First-principles data

r2SCAN run on D019 Ti3Sn(0001) slab (P63/mmc), 7.0 Å film finished: workfunction = 4.26 eV